When cubic Cs2AgBiF6 (Fm-3m, cubic) is calculated with PET-OMAD-S (machine-learned potential), the lowest zone-centre optic mode frequency (negative when imaginary) is -41.84 cm⁻¹.